Calculated properties

## vacant Ga site near the interface of Al₂O₃ on a GaAs(001) substrate with Ga termination, 3.2 Å into the GaAs from interface 1, the upper cation-terminated (001) face of GaAs against Al₂O₃, site bonded to 4 As
HSE results
remark: one site in one model; includes a wider rearrangement of the stack; the defect moves or rebonds away from this site; not converged with the cell's size; this method missed its lab check
ε(+1/-3) − E_VBM, a-Al₂O₃: 3.75 eV
Ec − E(+1/-3), amorphous Al₂O₃: 1.69 eV

## Ni at the Σ13 (510) symmetric tilt grain boundary about [001] in bcc Mo, best interstitial site found, one segregated atom per 0.76 nm² of boundary plane
r²SCAN results
remark: this method missed its lab check
segregation energy ΔE_seg from a bulk Mo substitutional site (negative if bound): -1.63 eV

## P42/nmc tetragonal ZrO₂, Sc on 12.5% of cation sites, compensating O vacancies on 3.12% of O sites, epitaxial constraint: polar phase (001), biaxial strain 0%, orientation of lowest energy for this phase, 1 SQS, Zr₂₈Sc₄O₆₂
r²SCAN+rVV10 results
remark: this method missed its lab check
average clamped static dielectric constant: 38.5
clamped static out-of-plane κ for a fourfold axis lying in the film plane: 46.9
lowest principal clamped static permittivity ε^S: 20.5
intermediate principal component of the static permittivity tensor (clamped): 40.9
highest principal static k value at fixed strain: 54.0

## InGaZnO₄ (amorphous, low density, 5.24 g/cm³), Zn atom (neighbours O at 1.96, 1.98 and 2.03 Å; H at 1.65 Å; nearest metal In at 3.13 Å; 1.65 Å from the defect) at an O vacancy holding one H (charge -1; as H on metal; the missing O was bonded to 2 In and 1 Zn; nearest metals In at 1.5 Å, In at 1.8 Å, Zn at 2.1 Å, Ga at 3.3 Å and Zn at 3.5 Å)
r²SCAN ΔSCF results
remark: not checked against measurements; a learned potential made the glass; it may ionize in a larger cell; metals trap two of the electrons, and in HSE06 such forms are almost never as stable as charge +1; without the cell's charged background, about 0.2 eV higher per unit of positive charge
zinc 2p core-level binding energy minus its mean value in the film without defects: -0.22 eV

## reaction RhCp(CO)2* + H* → Rh(CO)2* + CpH* on Rh(100)
optB88-vdW//rev-vdW-DF2 results
remark: this method puts whole depositions too far uphill; an adsorbate's ring lies on the surface, and has nearly left its metal
ΔE of reaction with adsorbates at infinite separation: -0.20 eV

## gaseous MgCp2(OH2), name: aquabis(cyclopentadienyl)magnesium
r²SCAN-D4//ωB97X-D3(BJ) results
remark: not checked against measurements
IP_vert: 7.19 eV
adiabatic IP: 6.98 eV

## V_O with 2 Al replacing 2 adjacent Hf near the a-HfO₂/a-InGaZnO₄ interface, 0.0 Å from interface 1 on the amorphous HfO₂ side
HSE results
remark: one site in one model; shallow levels aren't counted; the defect moves or rebonds away from this site; includes a wider rearrangement of the stack
stable charge state q at EF = EV (amorphous InGaZnO₄): 2 e
most stable charge state when EF lies at the CBM of a-InGaZnO₄: 0.00 e

## gas-phase dissociative ionization e⁻ + GaMe2(SMe) → GaMe2 + SMe⁺ (rearranged) + 2 e⁻
r²SCAN-D4//ωB97X-D3(BJ) results
remark: not checked against measurements
thermochemical threshold at 0 K: 11.47 eV

## diamond (carbon), Sn_C–Mg_C complex, charge +1, spin 1/2, about Cs symmetry, nucleus: C with 3 C at 1.49 to 1.61 Å, 1 Mg at 1.85 Å and 1 Sn at 2.31 Å, 3.09 Å from the atom with the most spin
r²SCAN on HSE06 geometries results
remark: in a test radical the isotropic part was over 25% off the all-electron value
¹³C Fermi contact term a: -10.2 MHz
dipolar part of the ¹³C hyperfine interaction, (A∥ − A_iso)/2: -1.51 MHz

## indium vacancy near the Al₂O₃/In₀.₅Ga₀.₅As(110) interface, 2.6 Å into the In₀.₅Ga₀.₅As from interface 2, lower (110) In₀.₅Ga₀.₅As surface against Al₂O₃, 4 As nearest neighbours
HSE results
remark: one site in one model; includes a wider rearrangement of the stack; the carrier is trapped on other atoms nearby; the defect moves or rebonds away from this site; not converged with the cell's size; an unsure charge correction; this method missed its lab check
U_eff (q = -1): 2.40 eV

## ZB indium monophosphide, In_P defect, total magnetic moment 2 μB for q = 0 and 1 μB for q = -1
HISS results
remark: such values missed their lab check
vertical PL energy, conduction band electron captured by the defect at q = 0: 0.29 eV
E_abs for electron photoemission to the conduction band from q = -1 (vertical): 0.84 eV
photon energy of vertical emission on hole capture at charge -1, if radiative: 0.89 eV
vertical photoionisation energy for hole release from charge state 0: 1.44 eV

## amorphous Ga-Zn-O with Ga:Zn = 1:5, Zn atom (with a share of the trapped electrons; neighbours O at 2.03, 2.04 and 2.13 Å; nearest metal Zn at 2.61 Å; 2.01 Å from the defect) at an O vacancy holding one H (charge -1; as H on metal; the missing O was bonded to 4 Zn; nearest metals Zn at 1.9 Å, Zn at 2.0 Å, Zn at 2.1 Å, Zn at 2.2 Å and Zn at 3.4 Å)
r²SCAN results
remark: a learned potential made the glass; it may ionize in a larger cell; metals trap two of the electrons, and in HSE06 such forms are almost never as stable as charge +1
s-electron gain inside the atomic sphere vs. the same atom with no defect: 0.10

## lone gallium atom on a free-standing one-layer 1T-SnS₂ membrane with one missing S atom in the top face
RPBE on r²SCAN+rVV10 geometries results
remark: the same calculation in r2SCAN+rVV10 missed its lab check; a lower state that displaces an atom of the sheet isn't counted
binding energy at the most stable site, relative to the free atom (positive = bound): 2.18 eV
energy of the lowest-energy site referenced to the adatom on the pristine sheet: -0.33 eV

## amorphous In-Zn-O with In:Zn = 1:3, Zn atom (with a share of the trapped electrons; neighbours O at 1.93, 1.95 and 2.08 Å; nearest metal Zn at 2.44 Å; 1.69 Å from the defect) at an O vacancy with one H 3.7 Å away (charge -1; as H on metal; the missing O was bonded to 4 Zn; the metals nearest to the vacant site are Zn at 1.3 Å, Zn at 1.7 Å, Zn at 1.7 Å, Zn at 2.8 Å and In at 3.3 Å)
r²SCAN ΔSCF results
remark: not checked against measurements; a learned potential made the glass; it may ionize in a larger cell; metals trap two of the electrons, and in HSE06 such forms are almost never as stable as charge +1; includes a lasting rearrangement of the glass; without the cell's charged background, about 0.2 eV higher per unit of positive charge
zinc 2p core-level binding energy minus its mean value in the film without defects: -0.24 eV

## o-Hf₀.₅Zr₀.₅O₂(100) on a-SiO₂, O atom (bonded to 3 Si at 1.75 to 1.87 Å; 1.7 Å from the defect's centre; 4.4 Å into the amorphous SiO2 from the interface) at an O vacancy (charge +2; 5.7 Å into the amorphous SiO2 from the interface) in a stack
HSE06 ΔSCF results
remark: atoms' shifts narrowly missed their lab check; one small model of the interface; the alloy is an ordered stand-in; includes a wider rearrangement of the stack; includes this model's interface dipole
O 1s core-level binding-energy shift relative to the mean line inside the defect-free orthorhombic Hf₀.₅Zr₀.₅O₂: 4.40 eV

## Ga2O3 [C2/m], cleavage through a sheet of interstitial H in the (100) plane, β-gallia-type structure, axes b < c < a, β = 104°, 11.29 H per nm² or 2 per primitive cell of the plane, neutral cell, cut between atomic planes 1.83 Å apart, with O outermost on both sides, with H in the crystal before cleaving
r²SCAN results
remark: the guests' form in the crystal is probably only metastable
net Bader charge of hydrogen, the lower of its 2 different values: -0.14 e
Bader charge on H (higher of 2 distinct values): 0.12 e
shortest H-H interatomic distance: 0.740 Å
expansion perpendicular to the sheet: 0.35 Å

## amorphous In-Zn oxide (In:Zn = 2:1), O atom (bonded to 4 In; 3.13 Å from the defect) at an O vacancy holding two H (charge +2; as one H on metal and a hydroxyl; the missing O was bonded to 4 In; nearest metals In at 1.9 Å, In at 2.0 Å, In at 2.4 Å, In at 2.6 Å and In at 3.3 Å)
LAK on r²SCAN geometries results
remark: such values missed their lab check; a learned potential made the glass; includes a lasting rearrangement of the glass
¹⁷O quadrupolar coupling constant C_Q: 2.15 MHz

## decomposition of chemisorbed or physisorbed CH₃NC(CH₃)NCH to surface-bound CH₂NC(CH₃)NCH and H on Al/Ru-terminated RuAl(110)
optB88-vdW//rev-vdW-DF2 results
remark: the same calculation in rev-vdW-DF2 missed its lab check
intrinsic activation energy of the surface step, from the adsorbed reactant: 0.80 eV

## 2H-WSe2 (P63/mmc) with Sb on 1% of the Se sites (3.2×10²⁰ cm⁻³), bulk layered crystal, periodic array of neutral dopants, at the undoped r2SCAN+rVV10 lattice, no spin-orbit coupling
LAK on r²SCAN+rVV10 geometries results
remark: not checked against measurements
valence-band shift ΔEv relative to the undoped crystal, aligned at the host cores: 0.041 eV
spectral weight retained by the valence band edge: 97 %
Sb character of the VBM: 2.0 %
change in CBM energy due to doping, with the host atom cores as reference: 0.011 eV
CBM spectral weight: 99 %
Sb-projected weight of the conduction-band edge: 0.3 %

## Cu(111) clean surface, reaction Cl* + SiH3* → SiH3Cl (ligand's removal by a reducing agent's fragment; following SiH3Cl → SiH3* + Cl*; the grafted Si is bonded to three Cu of the surface), 0.88 nm² surface cell
r²SCAN+rVV10 results
remark: not checked against measurements
reaction energy to the separated products: 1.35 eV
surface reaction energy excluding product desorption: 0.62 eV
desorption energy of the volatile product: 0.73 eV

## (2×1)-reconstructed Ge(100) surface with each dimer atom capped by a single H, etch step (*Ge)2(*GeH)GeF + F2(g) → (*Ge)2GeF2 + *GeHF (F2 breaking the Ge-Ge dimer bond), 1.28 nm² surface cell
r²SCAN+rVV10 results
remark: its k-points omit Γ, so the gap may be too wide
E_HOMO (slab, before reaction, vs. vacuum): -5.22 eV
E_LUMO (slab, before reaction, vs. vacuum): -3.83 eV
highest occupied orbital energy ε_HOMO of the slab relative to E_vac (post-step, any volatile product removed): -5.33 eV
bottom of the slab's unoccupied states relative to vacuum at the end of the step, with any evolved gas removed: -3.86 eV

## adsorbate-free β-Si₃N₄(0001), Cl atom (in Cl4Si2; bonded to Si) of reacted Si2Cl6 (split into Cl4Si2 (on N and Si) and 2 × Cl (on Si)), adsorbate coverage of 0.67 per nm²
HSE06 ΔSCF on r²SCAN+rVV10 geometries results
remark: its lab check passed, but had no case like this; the surface is metastable, as it has a lower form; other products may be lower
Cl 2p3/2 binding energy (referenced to the vacuum level of the adsorbate-free surface, calibrated to one measured line): 205.64 eV

## Mg-substituted ZnS in the rocksalt structure (Mg cation-site fraction 41.7%), fully relaxed, single Zn₂₈Mg₂₀S₄₈ SQS
r²SCAN+rVV10 results
average Bader charge of Zn: 1.06 e
average Bader charge of Mg: 1.70 e
average Bader charge of S: -1.33 e

## Pt adatom defect on a suspended 1T-PtS₂ monolayer
dielectric-dependent range-separated hybrid r²SCAN results
remark: such values missed their lab check
charge-state transition level (+/0) referenced to the VBM: 0.83 eV
charge-state transition level (+/0) under the CBM: 2.33 eV
CTL (+1/0) w.r.t. vacuum: -6.44 eV
charge-state transition level (0/−) referenced to the VBM: 2.69 eV
charge-state transition level (0/−) under the CBM: 0.47 eV
CTL (0/-1) w.r.t. vacuum: -4.57 eV

## tantalum monophosphide (TaP) [I4₁md], cleavage along the (001) plane, isostructural with NbAs, split between atomic planes initially 1.90 Å apart, exposing Ta on one face and P on the opposite face
r²SCAN results
remark: r2SCAN probably overstates the clean faces' magnetism
rigid decohesion energy at an opening of 0.15 Å: 0.155 J m⁻²
rigid decohesion energy at an opening of 0.3 Å: 0.538 J m⁻²
rigid decohesion energy at an opening of 0.45 Å: 1.050 J m⁻²
rigid decohesion energy at an opening of 0.6 Å: 1.623 J m⁻²
rigid decohesion energy at an opening of 0.8 Å: 2.389 J m⁻²
rigid decohesion energy at an opening of 1.05 Å: 3.227 J m⁻²

## amorphous Ga-Zn-O with Ga:Zn = 1:2, O atom (of those within 4 Å) whose 1s level changes most at an O vacancy (charge +2)
r²SCAN with half a core hole results
remark: such values missed their lab check; a learned potential made the glass; most sites include a lasting rearrangement of the glass
center of gravity of the O K-edge absorption between 528 and 548 eV, averaged over the 5 sites with 2 Ga and 1 Zn nearest neighbors (1 eV broadening, calibrated against the experimental ZnO peak): 539.06 eV
center of gravity of the O K-edge absorption between 528 and 548 eV, averaged over the 4 sites with 2 Ga and 2 Zn nearest neighbors (1 eV broadening, calibrated against the experimental ZnO peak): 539.02 eV
center of gravity of the O K-edge absorption between 528 and 548 eV, averaged over the 6 sites with 1 Ga and 2 Zn nearest neighbors (1 eV broadening, calibrated against the experimental ZnO peak): 538.84 eV
center of gravity of the O K-edge absorption between 528 and 548 eV, averaged over the 10 sites with 1 Ga and 3 Zn nearest neighbors (1 eV broadening, calibrated against the experimental ZnO peak): 538.83 eV
chemical shift of the O K-edge NEXAFS onset from the same atom's defect-free value, mean across 31 sites: -0.12 eV
O K-edge XANES onset shift vs. the same atom without the defect (min of 31 sites): -1.10 eV

## thermal ALD of CuAl2 on Al/Cu-terminated θ-CuAl2(101) from Cu(hfac)(cod), then Al(CH3)3, doses: 10 Pa for 2 s then 100 Pa for 10 s, with 5 s purges, cod: 1,5-cyclooctadiene, hfac: hexafluoroacetylacetonate
a mean-field microkinetic model on rev-vdW-DF2 (worse than guessing on published processes) results
remark: this model missed its lab check; the precursor already loosens a ligand as it lands; the model has no sink for the precursor's carbon, so any that stays limits growth; saturation is unsure, as dense layers rebuild the surface; no growth of CuAl2, with solid C favoured; that may be false, as this functional puts deposition too far uphill
net Al GPC at 300 °C: 0.00 atoms/nm²
net Cu GPC at 300 °C: 0.00 atoms/nm²

## gas-phase ligand exchange MoHCp(CO)3 + Al(CH3)3 → MoH(CH3)(CO)3 + Al(CH3)2Cp
collision-limit rate theory on ωB97M-V//ωB97X-D3(BJ) results
remark: not checked against measurements; no saddle was found, and the real rate may be far lower
log10 of an upper bound on the high-pressure-limit rate coefficient in cm³ molecule⁻¹ s⁻¹ at 100 °C: -44.0
log10 of an upper bound on the high-pressure-limit rate coefficient in cm³ molecule⁻¹ s⁻¹ at 200 °C: -36.3
log10 of an upper bound on the high-pressure-limit rate coefficient in cm³ molecule⁻¹ s⁻¹ at 300 °C: -31.3
log10 of an upper bound on the high-pressure-limit rate coefficient in cm³ molecule⁻¹ s⁻¹ at 400 °C: -27.7

## insertion reaction SiBr₄ + SiF₂ → SiBr₃SiBrF₂ in the gas phase
r²SCAN-D4//ωB97X-D3(BJ) results
enthalpy change of the reaction at 298 K: -162.1 kJ/mol

## free-standing (001) slab of tetragonal (P42/nmc) HfO₂ with 6 cation layers, O exchanged for NH on both surfaces at 2 per 25 Å² each, indexed to lattice parameters 3.6, 3.6 and 5.2 Å
r²SCAN on r²SCAN+rVV10 geometries results
remark: not checked against measurements; the bare film is only metastable; it may have no barrier to the lower form; only metastable
ΔE per O → NH substitution vs. the bare slab (NH₃ in, H₂O out, negative if favorable): 1.133 eV

## H/Si(100)-(2×1) with one H at each end of every dimer, reaction Si-H* + PO(OMe)3 → Si-PO(OMe)2* + MeOH (ligand exchange on a hydrogen-ended surface), 1.18 nm² supercell
HSE06-D3(BJ)//r²SCAN+rVV10 with a ωB97M-V cluster correction results
remark: not checked against measurements
E_act (adsorbed reactants → TS): 3.04 eV
TS energy relative to isolated reactants: 2.46 eV
backward activation energy from the adsorbed product complex: 2.41 eV
effective activation barrier E_eff (maximum height of any state above any preceding state, desorption included): 3.04 eV

## rutile titanium(IV) oxide [P4₂/mnm], Mo_Ti defect, charge -1, spin 3/2, about D2h symmetry, nucleus: Ti with 6 O at 1.90 to 2.01 Å, 2.95 Å from the atom with the most spin, mean of 2 alike
DD-PBE0 on HSE06 geometries results
spin density integrated over the atom's Voronoi cell: 0.063 electrons